interstitial C close to the interfaces between SiO₂ and both polar basal faces of 4H-SiC (model 3), a-SiO₂/4H-SiC(0001̄) (C face), interface 2, 0.6 Å into the a-SiO₂, q = +2: 1 C + 1 O neighbours, q = -2: 1 C + 1 H + 1 O + 1 Si neighbours
functional: HSE06
remark: one site in one model; one charge is only metastable; includes a wider rearrangement of the stack; the defect moves or rebonds away from this site; this method missed its lab check
transition level above valence band of 4H-SiC (0/-1): 3.47 eV
transition level below conduction band of 4H-SiC (0/-1): -0.33 eV
transition level above valence band of amorphous SiO2 (0/-1): 6.09 eV
transition level below conduction band of amorphous SiO2 (0/-1): 1.39 eV
transition level above valence band of 4H-SiC (0/-2): 3.27 eV
transition level below conduction band of 4H-SiC (0/-2): -0.13 eV